First-principles data

- SnS$_{2}$ [Fd$\bar{3}$m]: DFT (PBE) G$_{H}$ 24.80 GPa, isotropic Young's modulus in the Voigt–Reuss–Hill (VRH) scheme 61.06 GPa, C$_{11}$ 60.21 GPa, C$_{12}$ 26.64 GPa, C$_{44}$ 32.22 GPa, ν (Hill average) 0.231
- calcite-type NiCO$_{3}$, zinc incorporated on the nickel sublattice, 1 in 8: r2SCAN meta-GGA total magnetization of the cell 2 Bohr magnetons, largest local spin magnetic moment μ$_{spin}$ 1.687 Bohr magnetons
- LiGaGe [P63mc], (11-20) surface, 4.2 Å film: DFT-LDA ionization potential (IP) 3.67 eV
- Ni2Cu3 [C2/m], (001) surface, 11.8 Å film: PET-OMat-S (machine-learned potential) surface formation energy 2.40 J/m^2
- W$_{3}$MoO$_{12}$ [P4mm], neutral tungsten vacancy (site 1 of 3), 32-atom cell: DFT (PBE) average outward relaxation of the first-neighbor shell around the defect 0.037 Å, largest displacement of a host atom 0.212 Å
- MgTa$_{2}$O$_{6}$ [Pmn2$_{1}$], neutral interstitial magnesium, 36-atom cell, from the pure elements: r2SCAN meta-GGA (remark: doubtful: it includes the strain energy of another functional's geometry) ΔE$_{f}$ -0.38 eV
- BeNi, film, in (110) orientation,, about 11 Å thick, with Ti for the outermost Be: PBE+SOC E$_{vac}$ − E$_{F}$ 2.63 eV
- CsCl-type NiAl: DFT (PBE) formation energy -0.66 eV atom⁻¹; vs measured: formation enthalpy -118.4 kJ/mol
- bütschliite K$_{2}$CaC$_{2}$O$_{6}$, sodium incorporated on the potassium sublattice, 1 in 8: HSE06 hybrid DFT calculated largest E$_{g}$ near the Fermi energy 5.954 eV, calculated gap between the highest occupied and lowest unoccupied levels 5.954 eV
- L12 Ni$_{3}$Fe, (111) facet, 8.2 Å film: vdW-DF-cx E$_{vac}$ − E$_{F}$ 5.00 eV
- Cu$_{3}$AgO$_{2}$ [R$\bar{3}$m]: r2SCAN meta-GGA formation energy -0.44 eV atom⁻¹
- HfTi3N2 [Amm2], (010) surface, 3.5 Å film: rev-vdW-DF2 D(E) averaged from about 0.2 eV below to about 0.2 eV above E$_{F}$ 0.839 states/eV per atom
- In$_{3}$GaSe$_{4}$ [Cm]: MACE-MPA-0+D3(BJ) (machine-learned potential) volume per atom 28.9 Å³/atom
- MgZn$_{4}$SSe$_{4}$ [R3m], (11$\bar{2}$0) facet, 8.0 Å film: DFT (PBEsol) average nearest-neighbor distance 2.372 Å, slab thickness between the outermost nuclei 6.717 Å, smallest interatomic separation 2.252 Å
- Sc$_{3}$In$_{2}$N$_{5}$ [C2/m]: DFT (PBEsol) volume per atom 11.7 Å³/atom
- CaHfAs$_{2}$ [R$\bar{3}$m], under -0.5% of biaxial strain in the (0001) plane ({111} on the underlying cubic axes): DFT (PBEsol) D(E) averaged from about 0.4 eV below to about 0.4 eV above E$_{F}$ 0.178 states/eV per atom
- Mg$_{4}$Ge$_{4}$SN$_{7}$ [P1], close pair: DFT (PBEsol) (remark: doubtful) pair interaction energy (negative = attractive) -1.187 eV
- Hf$_{3}$S$_{2}$Se$_{2}$Te$_{2}$ [C2/m], two-dimensional structure, 2 layers: rev-vdW-DF2 E$_{vac}$ − E$_{F}$ 5.11 eV
- orthorhombic ZnGeN$_{2}$, (100) facet, 11.0 Å film: HSE06@PBE calculated E$_{g}$ 2.17 eV; vs measured: bulk ZnGeN2 (Pna21): band gap 3.2 eV
- SnGeS$_{2}$Se$_{2}$ [P2/m], two-dimensional structure, 3 layers: HSE03 ionization potential (IP) 6.13 eV
- WMo3S8 [Pmm2], Se substituting for S (site 1 of 4), 1 in 16: DFT-LDA calculated largest E$_{g}$ near the Fermi energy 0.705 eV, calculated gap between the highest occupied and lowest unoccupied levels 0.705 eV
- TaWSi4 [C2/m], (100) surface, 8.0 Å film: MACE-MPA-0 (machine-learned potential) surface formation energy 1.97 J/m^2
- GeSb$_{2}$S$_{2}$Te$_{2}$ [R3m], chlorine incorporated on the tellurium sublattice (6-fold site), 7.14% Cl: rVV10 lattice parameter along the a axis 4.125 Å, lattice parameter c 40.18 Å, ⟨d$_{NN}$⟩ (dopant site, 6-fold coordination) 3.169 Å, ΔV$_{atom}$/V$_{atom}$ -0.337 %
- Al$_{4}$B$_{4}$As$_{5}$PSb$_{2}$ [P1]: SevenNet-0 (machine-learned potential) bulk modulus K 83 GPa